First-principles data

1. amorphous HfO2 layer between (001)-oriented TaN electrodes with an additional 4.8 oxygen atoms per square nanometre, Ta atom (bonded to 5 N at 1.90 to 2.42 Å; 1.9 Å from the defect's centre; in the electrode's outer plane) at an O vacancy (2.0 Å into the amorphous HfO2 from the electrode's outer plane) in a stack: PBEsol ΔSCF on r²SCAN geometries (remark: atoms' shifts narrowly missed their lab check; one small model of the interface; the stack has a lower, rebuilt form; includes a wider rearrangement of the stack; atoms move off their sites) change in the same atom's Ta 4f binding energy on introducing the defect 0.09 eV, Ta 4f binding-energy shift excluding final-state screening, vs. the same atom with no defect -0.07 eV, final-state term of ΔEB(Ta 4f) relative to the same atom in the defect-free model 0.16 eV